Simulation summary

Task: estimate the r²SCAN with HSE06 band edges result for a Mn_Hf center in monoclinic Hf3O3N2 (No. 8) (Wyckoff site 2a, x = 0.05, y = 0, z = 0.68).
Answer: emission width at 300 K (hole capture at charge -2) 0.61 eV

Task: estimate the r²SCAN+rVV10 with HSE06 band edges result for S on Se's site in AlSiSe3 (P-31m).
Answer: emission width at 300 K (hole capture at charge -2) 0.40 eV

Task: estimate the r²SCAN with HSE06 band edges result for an O_i center in forsterite (Mg2SiO4) (remark: further charges may be stable).
Answer: emission width at 300 K (hole capture at charge -2) 0.78 eV

Q: What does r²SCAN with HSE06 band edges give for an Er-on-Ge antisite in erbium pyrogermanate (Er₂Ge₂O₇) (P4₁2₁2) (remark: further charges may be stable)?
A: The emission width at 300 K (electron capture at charge 0) is 0.75 eV.

Task: estimate the HSE06 result for a V_O center in rhombohedral Ba3Lu4O9 (No. 146) (Wyckoff site 9b, x = 0.0, y = 0.54, z = 0.58) (remark: further charges may be stable).
Answer: emission width at 300 K (hole capture at charge +1) 0.59 eV

Task: estimate the r²SCAN with HSE06 band edges result for Mg on Sc's site in wolframite-type ScTaO4 (P2/c) (remark: further charges may be stable).
Answer: emission width at 300 K (electron capture at charge 0) 0.72 eV

Q: What does r²SCAN with HSE06 band edges give for a V_Sc center in pyrochlore Sc2Si2O7?
A: The emission width at 300 K (electron capture at charge -2) is 0.79 eV.

Q: What does r²SCAN+rVV10 with HSE06 band edges give for a N_P center in monoclinic BaP3 (No. 12) (Wyckoff position 8j (0.08, 0.27, 0.71))?
A: The emission width at 300 K (electron capture at charge +1) is 0.34 eV.

Q: What does r²SCAN with HSE06 band edges give for an Ag_i center in monoclinic AgSbS2 (No. 15)?
A: The emission width at 300 K (hole capture at charge -1) is 0.32 eV.

Task: estimate the r²SCAN with HSE06 band edges result for Ce on Li's site in Li4UO5 (I4/m) (remark: further charges may be stable).
Answer: emission width at 300 K (electron capture at charge +3) 0.48 eV

Task: estimate the r²SCAN with HSE06 band edges result for a C_N center in monoclinic GaAl2N3 (No. 8) (Wyckoff site 2a, x = 0.85, y = 0, z = 0.82).
Answer: emission width at 300 K (electron capture at charge 0) 0.52 eV

Q: What does r²SCAN with HSE06 band edges give for C on O's site in brookite TiO2 (Pbca) (site 8c at 0.18 0.51 0.35) (remark: further charges may be stable)?
A: The emission width at 300 K (hole capture at charge -2) is 0.56 eV.

Q: What does r²SCAN with HSE06 band edges give for interstitial Be in wurtzite BeO (P63mc) (remark: further charges may be stable)?
A: The emission width at 300 K (hole capture at charge +1) is 1.15 eV.

Q: What does r²SCAN+rVV10 with HSE06 band edges give for Te on Zn's site in MgZnTe2 (I-42d)?
A: The emission width at 300 K (hole capture at charge -1) is 0.49 eV.

Task: estimate the r²SCAN+rVV10 with HSE06 band edges result for a P_Si center in tetragonal AgCuCdSiTe4 (No. 82).
Answer: emission width at 300 K (electron capture at charge +1) 0.21 eV

Task: estimate the r²SCAN with HSE06 band edges result for Hf on As's site in HfAs2O7 (P21/c) (site 4e at 0.28 0.69 0.57).
Answer: emission width at 300 K (electron capture at charge 0) 0.74 eV